Computed values

Within r²SCAN, SnHf3O8 (P2) is found to have a V/N of 12 A^3/atom. Within PW91, a neutral La vacancy (site 1 of 2) in La3Al2GaO9 (P-3m1) (45-atom cell) (remark: doubtful) is found to have a total spin magnetic moment of the cell of 0.007 Bohr magnetons and a largest local spin magnetic moment μ_spin of 0.000 Bohr magnetons.